formula & space group & case & functional & remark & result \\
\hline
FeNiO2 & C2/m & +1% uniaxial strain along [010], other dimensions held & DFT-LDA & doubtful: the average over energy may be far from the value at the Fermi level itself, and can even change the other way & electronic density of states near the Fermi level (within about 0.4 eV) 0.815 states/eV per atom \\
FeGeSi & Cmmm & -3% biaxial strain in the (001) plane & DFT (PBEsol) & - & electronic density of states near the Fermi level (within about 0.4 eV) 0.473 states/eV per atom; degree of spin polarisation around EF -27.81 %; largest single-site spin moment (m_max) 1.035 μB; avg. in-plane stress (+ = tension) -13.19 GPa \\
InB5P2Sb4 & P3m1 & on the lattice of InB5As2Sb4 & DFT (PBEsol) & - & electronic density of states near the Fermi level (within about 0.4 eV) 0.105 states/eV per atom \\
NiCo₂PtSi₈ & C2/m, monoclinic & - & DFT (PBEsol) & - & electronic density of states near the Fermi level (within about 0.4 eV) 0.209 states/eV per atom \\
CoRh₇Ru₆ & P3m1, trigonal & -1% biaxial strain parallel to (0001) & DFT (PBE) & - & electronic density of states near the Fermi level (within about 0.4 eV) 1.195 states/eV per atom; degree of spin polarisation around EF -0.80 %; largest single-site spin moment (m_max) 1.512 μB; strain-induced change in total energy 5.280 meV/atom; avg. in-plane stress (+ = tension) -5.942 GPa \\
PdP6H12O4 & C2/m & - & DFT-LDA & - & electronic density of states near the Fermi level (within about 0.4 eV) 0.137 states/eV per atom \\
Mn2CoNi & Pmmm & +2.25% biaxial strain in the (100) plane & DFT (PBE) & - & electronic density of states near the Fermi level (within about 0.4 eV) 1.231 states/eV per atom; degree of spin polarisation around EF -27.15 %; largest single-site spin moment (m_max) 2.746 μB; strain-induced change in total energy 4.668 meV/atom; avg. in-plane stress (+ = tension) 4.417 GPa \\
W5MoN6 & P3m1 & +2.25% shear strain between [0001] and [1-100] & DFT (PBEsol) & - & electronic density of states near the Fermi level (within about 0.4 eV) 0.659 states/eV per atom; strain-induced change in total energy 1.016 meV/atom; shear stress 1.276 GPa \\
Re₃WO₁₂ & Pmm2, orthorhombic & ε = +1.6% along [100], all other strain components zero & rVV10 & doubtful & electronic density of states near the Fermi level (within about 0.4 eV) 0.347 states/eV per atom; strain-induced change in total energy 2.793 meV/atom \\
NbFeO₄ & Cmmm, orthorhombic & spin polarisation off & DFT-LDA & doubtful & electronic density of states near the Fermi level (within about 0.4 eV) 0.750 states/eV per atom \\
Cu₃Fe & P4/mmm, tetragonal & - & r2SCAN+rVV10 & - & electronic density of states near the Fermi level (within about 0.4 eV) 0.687 states/eV per atom; largest single-site spin moment (m_max) 3.050 μB \\
HfCoNiSi2 & P42/mmc & - & DFT (PBEsol) & - & electronic density of states near the Fermi level (within about 0.4 eV) 0.647 states/eV per atom; degree of spin polarisation around EF 1.00 %; largest single-site spin moment (m_max) 0.244 μB; E − E(P4/nmm ordering) 20.84 meV/atom \\
Al3V3N8 & P-6 & - & DFT (r2SCAN) & doubtful & electronic density of states near the Fermi level (within about 0.4 eV) 0.160 states/eV per atom \\
AlTi₂S₄ & Fd-3m, cubic & P = 9 GPa & DFT (PBEsol) & - & electronic density of states near the Fermi level (within about 0.4 eV) 0.626 states/eV per atom \\
ZrTiNb4N6 & C2 & at 6 GPa & DFT-LDA & - & electronic density of states near the Fermi level (within about 0.4 eV) 0.376 states/eV per atom \\
TiZr₂N₃ & P2/m, monoclinic & - & DFT (PBEsol) & - & electronic density of states near the Fermi level (within about 0.4 eV) 0.378 states/eV per atom \\